Simulation summary

Q: What does r²SCAN on r²SCAN+rVV10 geometries give for a free-standing (001) film of 8 cation layers cut from tetragonal (P42/nmc) Hf0.5Zr0.5O2 (indexed on a 3.6 × 3.6 × 5.2 Å cell, Hf and Zr in alternate planes, with 2 × (O replaced by 2 F) on each face per 26 Å² cell) (remark: not checked against measurements; it may have no barrier to the lower form; only metastable)?
A: The surface energy (mean of both faces, relative to the crystal and free HF and H2O at 0 K) is -1.00 J/m2, the energy relative to the bulk monoclinic (P21/c) phase and free HF and H2O at 0 K is -87.4 meV per cation, the energy change from the bare film (per O replaced by 2 F, taking up HF and giving off H2O, negative if favorable) is -1.946 eV and the magnitude of the difference between its faces' vacuum levels is 0.04 eV.